Calculated properties

crystal  space group  case  method  result
scandium orthoniobate  Cmmm, No. 65  -  r²SCAN  stiffness coefficient c44 76.0 GPa; stiffness coefficient c55 130 GPa; stiffness coefficient c66 36.9 GPa
HgMnGa4S8  P-4  -  r²SCAN  total magnetic moment per atom 0.00 μ_B/atom
BaAg3Al2  Cmcm  -  r²SCAN  mean atoms-in-molecules (AIM) basin volume for Ba 28.7 Å3; mean atoms-in-molecules (AIM) basin volume for Ag 26.5 Å3; mean atoms-in-molecules (AIM) basin volume for Al 13.1 Å3
Tl₃Pu₂TiS₆  C2/m, No. 12  -  HSE06  theoretical direct gap E_g^dir 1.80 eV
Sc₂Si  P4/nmm, No. 129  -  r²SCAN  real dielectric function ε_1(633 nm) 9.2; ε″(633 nm) 24
Ca₂HgAs₂  Cmc2₁, No. 36  -  r2SCAN+rVV10  E_hull 0.0 meV per atom; atomization energy per atom 3.29 eV/atom; crystal density 5.74 g/cm3; spin-orbit-corrected formation energy per atom -1.050 eV/atom
Rb₂NaHoCl₆  I4/m, No. 87  -  r2SCAN+rVV10 shifted to the HSE06 gap  long-wavelength index of refraction 1.65; electronic part of the relative permittivity (ε_el) 2.73; n at 589 nm 1.67; long-wavelength birefringence 0.005; Δn at 589 nm 0.005; ν_d 45
KBaNbSe₄  P2₁/m, No. 11  -  r2SCAN+rVV10  mean atoms-in-molecules (AIM) basin volume for K 22.6 Å3; mean atoms-in-molecules (AIM) basin volume for Ba 27.8 Å3; mean atoms-in-molecules (AIM) basin volume for Nb 15.6 Å3; mean atoms-in-molecules (AIM) basin volume for Se 40.3 Å3
RuCuZn₃  Cmcm, No. 63  99Ru Mössbauer spectrum  r²SCAN  Ru Mössbauer isomer shift with respect to ruthenium metal -0.60 mm/s; Ru quadrupole coupling constant 0.01 mm/s
Th₆Sb₃AsP₂  C2/m, No. 12  -  r2SCAN+rVV10  position of the reflectivity dip 620 nm; reflectance at the dip 28 %
BaAgIrF6  P312  -  r2SCAN + SOC  spin splitting ΔE_VB 56 meV; spin splitting Δ_CB 0.00 meV
Ta₂Nb₂Mo₃  R3̄m, No. 166  -  r²SCAN  CIE L* 82; a* value 1; b* 1; C*_ab 1
Ti2Au6Al  P42/mnm  -  r²SCAN  first-neighbor distance r(Au–Al) 2.66 Å; first-neighbor distance r(Ti–Au) 2.72 Å
Sc₃Rh  Pnma, No. 62  -  r²SCAN  ħω_p 1.79 eV; rms Fermi velocity ⟨v_F²⟩^(1/2) 1.79 ×10⁵ m/s; ρ·λ 29.9 ×10⁻¹⁶ Ω m²; plasma frequency along the direction where it is lowest 1.67 eV; largest principal plasma frequency 2.00 eV; product of resistivity and electron mean free path along the most favourable axis 24.3 ×10⁻¹⁶ Ω m²
BaCa2Al  P4/mmm  -  r²SCAN  volume 38.6 Å3/atom
Ba₃Zn₂Ge₃  Cmcm, No. 63  -  r²SCAN  ħω_p 0.74 eV; rms Fermi velocity ⟨v_F²⟩^(1/2) 4.97 ×10⁵ m/s; ρ·λ 512 ×10⁻¹⁶ Ω m²; plasma frequency along the direction where it is lowest 0.39 eV; largest principal plasma frequency 1.10 eV; product of resistivity and electron mean free path along the most favourable axis 271 ×10⁻¹⁶ Ω m²
HfAu₄Al₂  R3̄m, No. 166  -  r²SCAN  theoretical band gap E_g 0.00 eV
TlSr₂NdCu₂O₇  Pmm2, No. 25  -  r2SCAN shifted to the HSE06 gap  long-wavelength index of refraction 2.31; electronic part of the relative permittivity (ε_el) 5.36; n at 589 nm 2.50; long-wavelength birefringence 0.094; Δn at 589 nm 0.201; direct absorption edge (α = 1 μm⁻¹) 3.00 eV
Fe2Si  Pnma  -  r²SCAN  mean atoms-in-molecules (AIM) basin volume for Fe 10.8 Å3; mean atoms-in-molecules (AIM) basin volume for Si 12.7 Å3
BeAt2O6  P21  -  r²SCAN  volume 13.7 Å3/atom
Rb2MoF6  P-3m1  -  r2SCAN+U  mean local plus induced spin moment per Mo atom 2 μB
Mg₈InGa₂  P1̄, No. 2  -  r²SCAN  reflectivity (450 nm) 87 %; reflectivity (550 nm) 86 %; reflectivity (633 nm) 85 %; reflectivity (650 nm) 85 %
wurtsalt ZnZrN₂  -  -  r²SCAN  effective mass of electrons in the (001) plane 0.97 mₑ; electron effective mass along the c axis 12 mₑ
C₂₂H₂₄CuN₁₄O₆  P1̄, No. 2  -  r2SCAN+rVV10 shifted to the HSE06 gap  direct absorption edge (α = 1 μm⁻¹) 4.71 eV; theoretical absorption onset relative to the band gap 0.93 eV; direct absorption edge (α = 10 μm⁻¹) 5.04 eV; α_dir(589 nm) 0.00 per μm; ideal solar cell efficiency η (thickness L = 0.5 μm, direct absorption) 0.0 %